MACE-MPA-0 (machine-learned potential) gives WGeSi (Fmm2, No. 42) a lowest ω_opt(Γ) (< 0 if imaginary) of 105.3 cm^-1.

DFT (PBE) predicts that a neutral C vacancy (site 3 of 6) in SnSi5C6 (P3m1) (48-atom cell) has a calculated E_gap (HOMO-LUMO) of 0.000 eV.

DFT (PBE) predicts that In3AlO6 (R3) has a mean atomic volume of 12 A^3/atom.

HSE06 hybrid DFT gives CoNiFe14N4 (I4/mmm) a net magnetic moment μ of 2.1 μB/atom.